Calculated properties

* cubic ScOs2Sb (Fm-3m), (311) surface: r²SCAN+rVV10 surface energy per unit area 2.6 J/m²
* monoclinic CaYb2WO6 (P21/c): DFT-PBE formation energy per atom -2.8 eV/atom
* cubic RbCu3S3 (Pm-3n): DFT (r2SCAN) volume per atom 19 Å^3/atom
* Zr3Ti4Al2 (P63/mmc): DFT (r2SCAN) volume per atom 19 Å^3/atom
* CsGeI3 (R3m): DD-r²SCANH with spin-orbit coupling computed band gap 1.2 eV [experiment: band gap = 1.6 eV]
* rhombohedral Ba3MoO6 (R-3): DFT (r2SCAN) theoretical density 5.45 g/cc, decomposition energy (negative if stable) 60 meV atom⁻¹, cohesive energy 5.63 eV/atom
* tetragonal NaRu2Si2 (I4/mmm): DFT (r2SCAN) theoretical density 5.70 g/cc, decomposition energy (negative if stable) 136 meV atom⁻¹, cohesive energy 4.99 eV/atom, density of states at the Fermi level 0.53 per eV per atom
* trigonal CsBa2LuPa2O9 (P-3m1): hybrid DFT (HSE06) computed band gap 5.2 eV